Formula, Symmetry, Case, Method, Remark, Result
(110) surface of germanium with every outermost atom terminated by a single hydrogen atom, -, "etch step (*Ge)(*GeH)2GeBr + H2O(g) → (*Ge)(*GeH)GeBr(OH) + *GeH2 (H2O breaking the Ge-Ge chain bond), simulation cell of 1.36 nm²", transition-state theory on HSE06-D3(BJ)//r2SCAN+rVV10, r2SCAN+rVV10 missed its lab check on barriers, "log₁₀ of the barrier-crossing rate (s⁻¹ per free site) from the gas phase at 25 °C and 1 Torr -38.9; log₁₀ of the barrier-crossing rate (s⁻¹ per free site) from the gas phase at 250 °C and 1 Torr -21.1; log₁₀ of the barrier-crossing rate (s⁻¹ per free site) from the gas phase at 600 °C and 1 Torr -11.5; log10 k (k in s⁻¹, reaction from the adsorbed state, 25 °C) -33.2; log10 k (k in s⁻¹, reaction from the adsorbed state, 250 °C) -14.4"
subsurface interstitial C under the Al-terminated θ-CuAl2(001) surface, -, "1.4 C atoms/nm², most stable site 2.15 to 5 Å deep", rev-vdW-DF2, this method missed its lab check on pure metals, carbon absorption energy from CH4 gas with release of 2 H2 to the gas phase (positive = endothermic) 2.47 eV; ΔE vs. C(ads) 0.38 eV
"initially bare MgO(100), then modified (O replaced by 2 Cl: 5.7 per nm²)", -, "recoil ejection of Mg from the surface, kick along the outward normal to the Mg atom, which has 6 Mg-Cl bonds to the surface and lies 1.42 Å below the highest atom, 1.41 nm² cell at 0 K, one trajectory after a recoil of 11.52 eV", r2SCAN molecular dynamics, -, potential energy change at 5.68 fs 0.46 eV; potential energy change at 11.53 fs 1.23 eV; potential energy change at 16.58 fs 1.64 eV; potential energy change at 22.86 fs 2.52 eV; potential energy change at 29.65 fs 4.13 eV; potential energy change at 36.03 fs 5.55 eV
individual aluminum atom on a bare (0001)-oriented alpha-Al2O3 substrate, -, -, r2SCAN+rVV10, -, d_min(adatom–O) at the lowest-energy adsorption site 1.91 angstrom; zad − z_top(clean) at the lowest-energy site 1.12 angstrom; Bader charge in the ground-state adsorption site 1.33 e; unsigned Hirshfeld spin moment of the adatom in its ground-state adsorption site 0.09 μB
"(111)-oriented Si slab with one Si-H bond per top atom, to which 5.2 HCl per nm² is then added", -, "recoil ejection of SiHCl2 from the surface, SiHCl2 group with 1 Si–Si back-bond and its Si at 2.82 Å below the outermost atom, launched as a whole along the outward normal, 1.15 nm² surface cell, T = 0 K", HSE06 on r2SCAN geometries, the same calculation in r2SCAN missed its lab check on differences between elements' cohesive energies, neutral SiHCl2 removal energy at frozen geometry 2.88 eV
rutile magnesium fluoride, P42/mnm, Fe interstitial defect, DD-RSH-CAM, a lower state may be missing; the guest may have taken a host atom's site; this method missed its lab check on levels, zero-phonon line for electron capture in charge state +3 7.78 eV; Franck–Condon relaxation energy on electron trapping by the +3 charge state 2.31 eV; luminescence band maximum for radiative capture of an electron by the defect with charge +3 5.47 eV; emission linewidth at room temperature for electron capture by the +3 charge state 0.95 eV
oxygen interstitial (O_i) in the vicinity of the monolayer WS2/a-HfO2 interface, -, "0.3 Å into the monolayer WS2 from interface 1, bonded to 3 Hf at charge +1, bonded to 3 Hf at charge -2", HISS, one site in one model; includes a wider rearrangement of the stack; the defect moves or rebonds away from this site; not converged with the cell's size; its depth differs with its charge; the same calculation in HSE06 missed its lab check, U_eff (q = 0) 3.55 eV; U_eff (q = -1) -2.37 eV
bare hexagonal La2O3(0001), -, "etch step *La + *OH + HF(g) → *La-F + H2O(g) (HF turning OH into H2O; once the site has reacted with 1 HF), 1.20 nm² cell", r2SCAN+rVV10, not checked against measurements; other bonds change too, reaction energy from separated reactants to separated products at the most favorable site found -0.81 eV